DFT results

Formula & Space group & System & Method & Remark & Result & measured \\
\hline
orthorhombic MgCdZnSe$_3$ & Imm2 & - & DD-r2SCANH & - & calculated band gap E$_g$ 2.84 eV & - \\
tetragonal WNi$_4$ & I4/mmm & - & PBEsol+SOC & - & density of states within about 0.2 eV of the Fermi energy 1.569 states/eV per atom; maximum site-projected spin moment 0.437 μ_B; largest orbital moment magnitude on any atom 0.044 μ_B & - \\
trigonal Nb$_3$Ti$_2$Mo$_4$ & P-3m1 & - & DFT-r2SCAN & doubtful & density of states within about 0.2 eV of the Fermi energy 0.995 states/eV per atom & - \\
tetragonal Ba$_2$HfSe$_4$ & I4/mmm & +1.5% (001) biaxial strain & DFT-r2SCAN & - & average volume per atom 31.9 A^3/atom & - \\
trigonal BaCdO$_2$ & P3$_1$21 & - & PBEsol0+SOC & without LO-TO splitting & highest phonon wavenumber at q = 0 (without LO–TO splitting) 576 cm-1 & - \\
BeZnPb2As4 & I-42m & - & PET-OMAD-S (machine-learned potential) & - & C$_{44}$ 33.95 GPa; polycrystalline Poisson's ratio ν (Hill average) 0.306; polycrystalline longitudinal sound velocity 3.660 km/s; isotropic aggregate V$_S$ 1.935 km/s; Debye characteristic temperature from elastic data 221.2 K & - \\
1T-HfS$_2$ & - & +1.5% (0001) biaxial strain & G0W0+BSE & - & E$_B$ of the lowest-lying direct exciton 0.262 eV; lowest bright exciton energy 2.756 eV; n(589 nm) with excitonic effects 3.124 & unstrained HfS2 (P-3m1): refractive index = 2.49 \\
cubic NbRhGe & F-43m & - & WC & - & calculated direct band gap 0.973 eV & - \\
monoclinic Zn$_2$Hg$_4$TeSe$_5$ & Cm & - & SevenNet-0 (machine-learned potential) & - & average volume per atom 29.3 A^3/atom & - \\
trigonal CaSr$_5$As$_4$ & P-3m1 & - & DFT-HSE06 & - & calculated band gap E$_g$ 1.36 eV & - \\
orthorhombic TaMo$_3$ & Immm & - & LDA (VWN) & - & density of states within about 0.4 eV of the Fermi energy 0.514 states/eV per atom & - \\
trigonal CaZn$_7$O$_8$ & P3m1 & - & SevenNet-l3i5 (machine-learned potential) & - & average volume per atom 13.0 A^3/atom & - \\